[r2SCAN] MgMo₂O₇ (magnesium dimolybdate) (#4): electron self-trapping energy = 1.13 eV, depth of the self-trapped electron's level = 2.38 eV, depth of the level of an electron self-trapped on Mo = 2.38 eV
[r²SCAN+rVV10] TlVO₃·H₂O (#4): electron self-trapping energy = 0.42 eV, depth of the self-trapped electron's level = 1.01 eV, electron hopping barrier = 0.06 eV
[r2SCAN] Na₃VO₄ (sodium orthovanadate) (#14): electron self-trapping energy = 0.88 eV, depth of the self-trapped electron's level = 2.06 eV, depth of the level of an electron self-trapped on V = 2.06 eV
[r2SCAN] NaVO₂(OH)₂ (#43): electron self-trapping energy = 1.35 eV, depth of the self-trapped electron's level = 3.59 eV, depth of the level of an electron self-trapped on V = 3.59 eV
[r2SCAN] cesium sodium tungsten oxide Cs₃NaW₂O₈ (#164): electron self-trapping energy = 1.23 eV, depth of the self-trapped electron's level = 2.85 eV, depth of the level of an electron self-trapped on W = 2.85 eV
[r2SCAN] lithium molybdenum oxide Li₄MoO₅ (#15): electron self-trapping energy = 0.77 eV, depth of the self-trapped electron's level = 1.80 eV, depth of the level of an electron self-trapped on Mo = 1.80 eV
[r²SCAN+rVV10] ScOF (scandium oxyfluoride) (#29): electron self-trapping energy = 0.51 eV, depth of the self-trapped electron's level = 1.53 eV, electron hopping barrier = 0.07 eV
[r2SCAN] K3NaMo2O8 (C2/c): electron self-trapping energy = 1.05 eV, depth of the self-trapped electron's level = 2.34 eV, depth of the level of an electron self-trapped on Mo = 2.34 eV
[r2SCAN] K₃VO₄·2H₂O (#122): electron self-trapping energy = 1.25 eV, depth of the self-trapped electron's level = 2.74 eV, depth of the level of an electron self-trapped on V = 2.74 eV
[r2SCAN] m-lanthanum vanadate: electron self-trapping energy = 0.88 eV, depth of the self-trapped electron's level = 1.83 eV, depth of the level of an electron self-trapped on V = 1.83 eV
[r2SCAN] Li₃TaO₄ (lithium orthotantalate) (#13): electron self-trapping energy = 0.98 eV, depth of the self-trapped electron's level = 2.39 eV, depth of the level of an electron self-trapped on Ta = 2.39 eV
[r2SCAN] alpha-sodium metavanadate (#15): electron self-trapping energy = 0.69 eV, depth of the self-trapped electron's level = 1.61 eV, depth of the level of an electron self-trapped on V = 1.61 eV